Compound; Space group; Functional; Remark; E_form [eV per atom]
SbGa3Se4Te2; Cm, no. 8; HSE; -; -0.5
rhombohedral praseodymium aluminate; -; r²SCAN; -; -3.6
SrNbNO2; Ima2, no. 46; r²SCAN; -; -2.5
KRbAu2; P4/mmm, no. 123; r2SCAN+D3(BJ); -; -0.3
Fe2CoPb; F-43m, no. 216; HSE; -; 0.3
Sc2MgSi2; P4/mbm, no. 127; MACE-MPA-0 (machine-learned potential); -; -0.7
NaAg2TiF7; Cm, no. 8; PET-MAD-S 1.6+D3(BJ) (machine-learned potential); -; -2.7
Hf2TiS6; R-3, no. 148; optB86b-vdW; doubtful: it includes the strain energy of another functional's geometry; -1.6
Cd2CuInSe4; Cm, no. 8; PBEsol+D3; doubtful: it includes the strain energy of another functional's geometry; -0.4
CaMgPCl; R-3m; rVV10; -; -1.6
P2Te5; Fdd2, no. 43; LDA; -; 0.3
Cs2RbZn3H9; R-3m, no. 166; HSE; -; 0.0